First-principles data

| Crystal | Symmetry | Case | Functional | Remark | Smallest-magnitude principal value of the ⁷³Ge hyperfine tensor [MHz] | Principal HFCC A(⁷³Ge), intermediate in magnitude [MHz] | ⁷³Ge A-tensor eigenvalue of largest magnitude [MHz] |
|---|---|---|---|---|---|---|---|
| diamond-cubic germanium | Fd-3m | Al(Ge)-N(Ge) pair, at the measured lattice, charge -1, spin 1/2, about Cs symmetry, nucleus: Ge with 4 Ge at 2.45 Å, 6.2 Å from the atom with the most spin, mean of 2 alike | HSE06 hybrid DFT | this charge is never the stable one; the isotropic part lacks core polarization | -8.34 | -8.60 | -11.7 |
| alpha-quartz GeO2 | P3121 | Al on Ge's site next to N on O's site, charge +1, spin 1/2, about C1 symmetry, nucleus: Ge with 4 O at 1.71 to 1.77 Å, 4.21 Å from the atom with the most spin | HSE06 hybrid DFT | the isotropic part lacks core polarization | -3.87 | -3.88 | -4.95 |